Relaxed structures from a DFT study of an As vacancy near the interface of Al2O3 on Ga-terminated GaAs(001)

They can include metastable forms and reference structures, such as a clean host or a free molecule. Learned potentials proposed many of the starting structures, and made any amorphous part.

A periodic cell (Al112As95Ga112H4O190, charge -3), relaxed in HSE06:
513
Lattice="11.3358 11.3358 0 -11.3358 11.3358 0 -0.0466 0.1965 31.2178" pbc="T T T"
Ga -2.683 8.692 0.147
O 1.742 4.086 0.217
Ga 8.661 8.69 0.156
Ga -8.777 8.821 0.23
Ga 2.563 8.824 0.23
O 1.74 15.428 0.218
Ga -11.212 11.251 0.32
Ga 0.124 11.256 0.316
Ga -3.174 14.083 0.26
Ga 8.16 14.082 0.261
Ga -5.537 16.834 0.326
Ga 5.792 16.832 0.324
Ga -6.08 11.807 0.486
Ga 5.257 11.807 0.489
Ga 2.857 2.906 0.971
Ga 2.853 14.244 0.971
As -1.528 4.294 1.384
As -1.534 15.635 1.389
As 1.248 7.151 1.466
As -4.283 7.272 1.474
As 7.056 7.267 1.486
As 1.241 18.493 1.474
As -7.251 10.059 1.702
As -1.461 10.054 1.726
As 4.087 10.059 1.704
As 9.881 10.053 1.739
As -10.002 12.673 1.912
As 1.329 12.676 1.912
As -4.383 12.8 1.871
As 6.954 12.801 1.874
As 4.362 4.439 1.955
As 4.358 15.778 1.957
Ga -2.889 5.748 2.916
Ga -2.885 17.085 2.941
Ga -0.128 2.959 3.006
Ga 2.686 5.848 3.046
Ga -0.057 8.534 3.049
Ga -5.741 8.609 3.008
Ga 5.599 8.611 3.019
Ga -0.129 14.306 3.003
Ga 2.677 17.186 3.043
Ga -0.058 19.868 3.073
Ga -2.899 11.38 3.199
Ga 8.434 11.376 3.209
Ga -8.565 11.348 3.309
Ga 2.776 11.357 3.308
Ga -5.645 14.302 3.342
Ga 5.683 14.299 3.344
As -1.493 7.119 4.442
As -1.505 1.562 4.513
As 1.32 4.348 4.452
As -7.191 7.236 4.464
As 4.149 7.23 4.466
As -4.343 9.953 4.534
As 6.983 9.963 4.545
As -1.509 12.901 4.509
As 1.309 15.696 4.451
As -1.513 18.476 4.471
As -4.214 4.452 4.553
As 1.295 9.924 4.566
As -7.139 12.84 4.62
As 4.191 12.846 4.627
As -4.217 15.774 4.579
As 1.302 21.265 4.595
Ga -0.076 5.747 5.925
Ga -5.765 5.802 5.905
Ga 5.592 5.826 5.93
Ga -2.894 8.527 5.927
Ga -0.086 11.441 5.922
Ga -0.086 17.094 5.924
Ga 2.728 2.943 5.953
Ga -2.887 2.967 5.973
Ga 2.759 8.59 5.976
Ga 8.415 8.553 5.972
Ga -5.716 11.407 5.999
Ga 5.611 11.413 6.028
Ga 11.219 11.421 5.953
Ga -2.87 14.298 5.995
Ga 2.717 14.293 5.953
Ga 2.76 19.911 5.997
As 4.181 4.364 7.328
As -1.48 9.986 7.325
As 7.016 12.92 7.348
As 4.173 15.711 7.324
As 1.326 1.497 7.36
As -1.458 4.342 7.382
As 1.345 7.149 7.358
As -4.33 7.157 7.367
As 6.944 7.222 7.417
As -7.153 9.999 7.393
As 4.124 10.014 7.37
As 9.778 10.05 7.383
As 1.322 12.84 7.354
As -4.298 12.855 7.376
As -1.478 15.71 7.401
As 1.313 18.508 7.378
Ga -0.075 2.908 8.815
Ga -2.924 5.712 8.806
Ga 2.772 5.75 8.791
Ga -5.73 8.579 8.805
Ga -0.036 8.607 8.797
Ga -8.587 11.416 8.8
Ga -2.868 11.412 8.765
Ga 2.808 11.504 8.831
Ga 5.499 14.222 8.809
Ga -5.745 14.28 8.778
Ga -0.07 14.261 8.788
Ga -2.93 17.132 8.802
Ga 2.758 17.094 8.768
Ga -0.124 19.951 8.793
Ga 5.509 8.681 8.896
Ga 8.34 11.508 8.858
As 1.363 4.324 10.164
As -1.492 7.171 10.173
As 4.123 7.163 10.22
As -4.284 10.007 10.178
As 1.405 9.99 10.225
Ga 7.034 10.004 10.206
As -7.146 12.835 10.19
As -1.466 12.806 10.209
As 9.864 12.852 10.225
As 1.387 15.642 10.17
As 7.009 15.617 10.213
As -4.324 15.672 10.221
As 4.177 18.507 10.21
As -1.541 18.556 10.24
As 1.342 21.331 10.23
As 4.373 12.653 10.278
Ga 2.855 14.141 11.47
Ga -0.043 17.096 11.526
Ga 2.744 2.908 11.592
Ga -0.045 5.754 11.565
Ga 5.611 5.815 11.623
Ga -2.89 8.583 11.618
Ga -5.696 11.415 11.593
Ga -0.004 11.412 11.64
Ga -2.92 14.197 11.619
Ga 5.611 17.074 11.609
Ga 8.358 8.679 11.717
Ga 11.252 11.414 11.661
Ga 8.346 14.119 11.711
Ga 2.766 19.909 11.67
Ga 2.853 8.632 11.767
As 4.509 10.108 12.827
As -1.454 4.293 12.919
As 6.885 12.563 12.918
As -1.417 15.624 12.925
As 4.171 15.61 12.935
As 4.154 4.343 12.958
As 1.336 7.12 13.047
As -4.349 7.225 13.04
As -7.082 10.02 13.035
As -1.437 9.961 13.042
As 1.449 12.826 13.028
As 1.368 1.514 13.062
As 6.99 7.206 13.116
As -4.334 12.786 13.1
As 1.342 18.433 13.051
As -1.428 21.298 13.123
Ga -2.844 5.732 14.255
Ga 3.028 11.376 14.311
Ga 5.591 14.153 14.292
Ga -2.835 17.052 14.263
Ga -0.081 2.967 14.442
Ga 2.765 5.689 14.45
Ga 8.398 11.376 14.446
Ga -8.449 11.484 14.438
Ga -5.845 14.274 14.4
Ga -0.003 14.271 14.397
Ga 2.811 16.984 14.413
Ga -0.002 8.572 14.496
Ga 5.48 8.644 14.534
Ga -2.879 11.3 14.478
Ga 0.002 19.904 14.509
Ga -5.779 8.591 14.575
As -4.33 15.73 15.606
As 6.978 15.733 15.557
As 1.644 9.942 15.746
As -1.489 7.037 15.824
As -9.726 9.942 15.803
As -1.425 12.798 15.783
As 9.873 12.81 15.817
As -1.484 18.362 15.837
As 4.023 7.158 15.894
As 4.142 12.942 15.936
As 1.381 15.624 15.945
As 4.016 18.503 15.876
As 1.353 4.291 15.957
As -7.214 12.973 15.997
As -4.238 9.94 16.069
As 7.091 9.937 16.055
Ga 0.281 11.5 16.945
Ga -3.088 14.173 16.892
Ga 8.214 14.208 16.894
Ga -5.694 5.798 17.026
Ga -11.105 11.517 16.975
Ga 5.636 5.791 17.056
Ga -5.512 11.713 17.213
Ga 5.816 11.702 17.198
Ga 0.162 5.958 17.319
Ga -3.116 8.015 17.331
Ga 0.175 17.288 17.313
Ga -3.138 19.374 17.321
Ga 2.377 2.711 17.598
Ga 2.678 8.513 17.62
Ga 2.43 14.023 17.562
Ga 2.671 19.884 17.658
O 0.921 7.65 17.911
O -4.323 13.077 17.909
O 6.985 13.098 17.91
O 0.926 18.99 17.916
O 6.681 7.132 17.965
O -4.655 7.151 17.951
H -6.297 16.063 18.084
H 5.042 16.105 18.076
O -10.032 12.557 18.199
O 1.317 12.556 18.18
O -0.149 10.402 18.417
O -0.151 21.731 18.441
O -2.64 3.672 18.475
O -2.604 14.981 18.463
O -7.013 8.368 18.663
O 4.319 8.359 18.662
O -6.517 11.19 18.693
O 4.806 11.178 18.686
Al -0.2 8.696 18.797
Al -0.216 20.021 18.799
O -0.086 5.065 18.931
O -1.888 8.015 18.856
O -0.062 16.392 18.925
O -1.897 19.342 18.858
O 2.815 3.871 19.012
O 2.841 15.184 18.998
O -9.004 9.972 19.233
O 2.314 9.965 19.227
Al -5.497 7.606 19.532
Al 5.832 7.603 19.537
Al -10.199 11.276 19.547
Al 1.137 11.282 19.533
Al -3.768 13.763 19.501
Al 7.553 13.764 19.498
Al -1.313 3.864 19.686
Al -1.292 15.195 19.685
Al -7.314 9.732 19.787
Al 4.001 9.724 19.773
Al 1.382 4.732 20.114
Al -6.099 12.099 20.096
Al 5.237 12.079 20.085
O -4.927 15.1 20.09
O 6.387 15.1 20.097
Al 4.397 15.338 20.064
Al -6.941 15.372 20.058
Al 1.401 16.059 20.107
O 4.948 6.046 20.238
O 4.967 17.399 20.25
O 1.896 6.569 20.288
O -4.395 12.067 20.335
O 6.939 12.059 20.332
O -2.197 13.639 20.345
O 9.133 13.631 20.33
O 1.91 17.902 20.286
O 0.338 3.156 20.361
O -3.965 6.907 20.397
O 0.35 14.488 20.363
O -3.974 18.235 20.411
O -5.253 9.284 20.467
O 6.09 9.275 20.471
Al -2.429 7.688 20.565
O -0.009 8.578 20.583
Al -2.437 19.019 20.566
O -0.002 19.91 20.583
O -6.965 13.544 20.668
O 4.373 13.521 20.67
Al -4.114 5.2 20.805
O -0.425 11.271 20.776
O 10.915 11.27 20.788
Al -4.096 16.527 20.809
O -2.295 4.902 20.87
O -2.279 16.241 20.861
Al 3.482 6.673 21.035
O -9.466 12.209 21.008
O 1.87 12.203 21.008
Al 3.494 18.017 21.033
O -2.582 9.363 21.113
O 8.757 9.359 21.115
O -7.509 8.437 21.177
O 3.829 8.426 21.17
Al -3.99 10.487 21.213
Al 7.348 10.482 21.211
O -7.033 11.002 21.184
O 4.301 10.982 21.18
O 3.112 4.639 21.276
O 3.12 15.964 21.269
Al 0.589 7.058 21.401
Al -1.585 12.444 21.362
Al 9.747 12.444 21.358
Al 0.6 18.391 21.398
Al -0.912 9.785 21.58
O 0.323 16.619 21.649
Al -0.909 21.115 21.581
Al 0.907 2.192 21.669
O 0.312 5.284 21.652
Al 0.913 13.523 21.673
Al -7.923 12.501 21.799
Al 3.417 12.478 21.793
O -1.436 7.134 22.048
O -1.435 18.467 22.048
Al -6.299 9.262 22.233
Al 5.037 9.26 22.222
O -2.755 11.566 22.241
O 8.579 11.567 22.24
Al -1.34 5.261 22.385
Al -1.33 16.597 22.382
O -4.569 5.203 22.531
O -4.568 16.533 22.53
O -0.56 1.831 22.628
O -0.553 13.16 22.631
O 2.163 2.742 22.82
O 2.161 14.08 22.824
O 3.557 6.537 22.915
O -4.85 10.315 22.853
O 6.485 10.314 22.853
O 3.556 17.873 22.91
Al 2.994 4.471 23.028
O 1.065 7.676 23.009
O -5.292 7.866 23.045
O 6.043 7.864 23.044
Al 2.992 15.805 23.024
O 1.068 19.011 23.007
O -2.307 3.851 23.323
Al -5.938 6.177 23.322
Al 5.4 6.176 23.324
O -0.575 9.678 23.32
O -4.651 13.443 23.272
O 6.683 13.444 23.271
O -2.302 15.186 23.317
O -0.576 21.009 23.322
O 3.995 12.182 23.446
O -7.342 12.189 23.45
Al -4.093 15.127 23.511
Al 7.238 15.129 23.51
O -7.599 9.401 23.601
O 3.735 9.399 23.595
O -6.696 15.7 23.626
O 4.639 15.701 23.623
Al -0.671 7.618 23.811
Al 2.665 7.911 23.774
Al -3.668 11.677 23.759
Al 7.666 11.675 23.758
Al -0.671 18.953 23.81
Al 2.665 19.247 23.774
Al -1.491 2.449 23.998
O -0.698 5.824 24.021
Al -1.487 13.785 23.998
O -0.693 17.159 24.019
Al -4.198 8.864 24.09
Al 7.134 8.865 24.087
O -9.84 12.015 24.27
O 1.499 12.015 24.272
Al -5.994 12.953 24.274
Al 5.34 12.951 24.271
Al -8.249 10.891 24.443
Al 3.088 10.888 24.442
Al 0.388 10.66 24.464
Al 0.386 21.995 24.464
Al 1.54 2.567 24.599
O 2.033 4.435 24.551
O -3.087 10.187 24.581
O 8.247 10.186 24.581
Al 1.542 13.904 24.601
O 2.034 15.774 24.552
O -2.558 7.808 24.682
O -2.557 19.142 24.684
O -2.567 12.726 24.841
O 8.767 12.724 24.841
O -0.174 3.079 24.956
O -9.565 9.688 25.004
O 1.771 9.686 25.003
O -0.173 14.416 24.957
O -6.028 6.279 25.077
O 5.312 6.277 25.079
O -4.911 11.829 25.209
O 6.424 11.829 25.209
O -4.508 15.544 25.159
O 6.824 15.544 25.159
Al -0.463 4.799 25.387
Al -6.317 15.786 25.41
Al 5.015 15.786 25.406
Al -0.461 16.136 25.387
O 2.331 7.18 25.458
Al -1.843 9.373 25.495
O -6.65 13.977 25.519
O 4.681 13.976 25.514
O 2.332 18.517 25.457
Al -1.845 20.708 25.494
O -0.307 8.169 25.557
O -5.219 8.953 25.627
O 6.116 8.953 25.627
O -0.306 19.503 25.557
O -0.718 10.769 25.818
O -0.719 22.104 25.818
O -7.344 11.391 25.925
O 3.992 11.39 25.924
Al 2.247 5.457 26.003
Al 2.248 16.795 26.003
Al 1.342 8.461 26.212
Al 1.342 19.797 26.212
O -1.94 5.126 26.322
Al -5.477 7.328 26.337
Al 5.861 7.329 26.338
O -1.938 16.463 26.322
O 2.027 2.292 26.362
Al -5.685 10.523 26.369
Al 5.651 10.523 26.369
Al -3.54 12.479 26.413
Al 7.795 12.477 26.413
O 2.027 13.628 26.364
Al -2.372 7.095 26.491
Al -2.37 18.432 26.492
O 3.756 4.867 26.632
Al -7.634 13.056 26.592
Al 3.701 13.055 26.592
O 3.757 16.202 26.632
Al -3.726 4.565 26.717
O 0.628 5.227 26.721
Al -3.723 15.902 26.717
O 0.63 16.564 26.723
O -3.992 6.502 26.816
O -3.99 17.839 26.818
O -3.419 14.108 27.034
O 7.917 14.107 27.034
O -2.449 8.904 27.09
O -2.449 20.242 27.091
Al -0.8 11.077 27.547
Al 10.534 11.075 27.546
O -6.721 7.239 27.578
O 4.616 7.239 27.578
O -4.651 11.487 27.604
O 6.686 11.485 27.605
O 2.083 9.016 27.737
O 2.083 20.351 27.738
Al 0.855 2.292 27.757
O -6.512 9.84 27.842
O 4.824 9.841 27.841
O -2.259 12.016 27.789
O 9.077 12.016 27.79
Al 0.856 13.628 27.759
O -5.296 15.864 27.779
O 6.04 15.863 27.781
O -0.668 3.156 27.979
O -1.387 6.911 27.98
O -10.645 11.886 28.011
O 0.692 11.887 28.011
O -0.667 14.493 27.98
O -1.387 18.248 27.981
Al -0.937 5.169 28.079
Al -0.937 16.507 28.08
Al 4.498 5.542 28.248
O -6.992 13.006 28.208
O 4.344 13.006 28.207
Al 4.499 16.877 28.248
Al -2.327 2.646 28.418
Al -7.599 8.539 28.38
Al 3.738 8.54 28.379
Al -2.326 13.983 28.418
O -0.327 9.693 28.503
O -0.328 21.029 28.504
O -2.728 4.511 28.714
O -2.728 15.848 28.713
Al -1.677 8.54 28.757
Al -6.515 11.312 28.769
Al 4.821 11.312 28.769
Al -1.678 19.877 28.759
Al -9.918 10.347 28.912
Al 1.419 10.347 28.912
O 1.859 2.837 29.094
O 3.008 5.394 29.074
O 1.859 14.173 29.097
O 3.008 16.73 29.074
Al -3.648 11.453 29.21
Al 7.688 11.452 29.213
Al -4.401 4.852 29.275
O -8.322 11.291 29.273
O 3.014 11.292 29.274
Al -4.401 16.189 29.273
Al -8.21 13.05 29.521
Al 3.128 13.051 29.522
O 0.087 5.336 29.566
O 0.086 16.673 29.568
O -5.674 6.013 29.722
O 5.662 6.013 29.724
O -2.919 9.84 29.696
O 8.419 9.84 29.704
Al 1.706 4.577 29.766
Al 1.705 15.914 29.767
O -3.049 13.182 29.866
O 8.285 13.181 29.866
O -7.843 8.489 30.052
O 3.493 8.491 30.051
O -5.333 11.45 30.074
O 6.003 11.45 30.074
H -0.564 0.958 30.395
H -0.564 12.295 30.388
O -1.563 7.719 30.452
O -1.561 19.054 30.454
O 1.171 10.149 30.693
O 1.171 21.484 30.692
O -4.428 15.561 30.905
O 6.908 15.563 30.907
O -7.407 13.303 31.039
O 3.928 13.304 31.041
Ga -0.483 6.251 31.132
Ga -0.484 17.587 31.135
